- Cd1 K2 S4 Sn1 (space group C2): GGA-PBEsol m_e* 0.34 m_0
- LaInSe2 (space group R-3m): GGA-PBEsol static k value 25.6
- Sb1 Sc1 Te1 (space group P4/nmm), same cell size and shape as ScSbSe: r2SCAN meta-GGA phonon resistivity ρ_ph perpendicular to c at T = 300 K 10.65 μΩ cm, ρ_ph(300 K) along c 82.93 μΩ cm, electron-phonon mass enhancement parameter λ 0.316, electron mean free path at 300 K 11.90 nm
- Li3 Se2 Te2 V1 (space group Cmm2): HSE06 hybrid DFT calculated minimum direct energy gap 2.286 eV
- Ba1 F6 Pb2 (space group Immm), at 7.5 gigapascals: r2SCAN meta-GGA min. optical phonon freq. at Γ (imag. as negative) 63.05 1/cm, one-third of the trace of the high-frequency dielectric tensor 2.944, static refractive index n(0) averaged over directions 1.716
- Mo1 S3 Te1 W1 (space group P3m1), same cell size and shape as WVS₃Te: r²SCAN+D3(BJ) (remark: without LO-TO splitting) highest phonon wavenumber at q = 0 (without LO–TO splitting) 454 1/cm
- Cs1 S2 Y1 (space group R3̄m): HSE06 hybrid DFT calculated minimum direct energy gap 3.678 eV
- Al1 B1 Ga2 N4 (space group P4̄2m): AM05 calculated band-gap energy 3.01 eV
- K6Hg3O (space group C2/m), at 1 GPa: HSE06 hybrid DFT DOS within ~0.2 eV of E_F 0.440 states/eV per atom
- Ge1 O8 Sr1 V2 (space group C2/m): GGA-PBEsol formation energy from the elements -2.43 eV per atom
- Ga1 Pd1 Sn1 (space group F4̄3m): GGA-PBEsol K_0 98 GPa
- HfCdNAs (space group R-3m): GGA-PBEsol DOS within ~0.2 eV of E_F 0.391 states/eV per atom
- Hf1 K2 O6 Te1 (space group Fm3̄m), +2.4% [001] uniaxial strain: GGA-PBEsol (remark: without LO-TO splitting) highest phonon wavenumber at q = 0 (without LO–TO splitting) 812 1/cm
- Al1 Au1 S2 (space group R3̄m): WC calculated minimum direct energy gap 2.005 eV
- Cr5 Ti1 (space group C2/m), ε_biax = -1.6% in the (010) plane: r2SCAN meta-GGA DOS within ~0.2 eV of E_F 0.619 states/eV per atom, ΔE vs. the undeformed cell 6.875 meV atom⁻¹, average of the two in-plane principal stresses (tension taken as positive) -5.628 GPa
- TiNbAl (space group P63/mmc): DFT-LDA DOS within ~0.2 eV of E_F 0.480 states/eV per atom